Computed values

* orthorhombic Pmc2₁ MgZnO$_{2}$ with Ce at 1.3×10²¹ cm⁻³ on 6.25% of Zn sites, ordered-alloy model without spin-orbit coupling, periodic arrangement of neutral dopant atoms, undoped bulk r2SCAN cell dimensions: LAK on r²SCAN geometries (remark: the same calculation in HSE06 missed its lab check) optical mass for E ∥ a in the rigid-band model of the undoped crystal at matched electron density 0.496 m_0, conductivity effective mass along b for the undoped host with rigid bands filled to the same electron concentration 0.514 m_0, optical effective mass along the c axis (undoped host, rigid bands, same electron concentration) 0.505 m_0
* β-phase Ga$_{2}$O$_{3}$ (C2/m) doped on Ga sites to Nb/(Nb + Ga) = 1.67 at.% (6.3×10²⁰ Nb atoms/cm³), neutral dopant in a periodic supercell, site coordinated by 6 O, undoped r2SCAN lattice parameters, C$_{s}$ site symmetry, without SOC: r2SCAN (remark: the same calculation in HSE06 missed its lab check; dopant states pin the Fermi level, so the carrier count is an estimate) optical mass for E ∥ a in the rigid-band model of the undoped crystal at matched electron density 0.383 m_0, conductivity effective mass along b for the undoped host with rigid bands filled to the same electron concentration 0.378 m_0, optical (conductivity) effective mass of electrons in the c* direction (undoped host, RBA, same carrier density) 0.368 m_0